Simulation summary

Task: estimate the rev-vdW-DF2 result for H2 adsorbed on Ru(10-15) in the presence of 2.4 preadsorbed ethylbenzene molecules per nm² (1.69 nm² cell, PhEt: ethylbenzene) (remark: a rough estimate, and no saddle).
Answer: barrier to passage of the molecule through the surface layer, measured from the gas phase 0.37 eV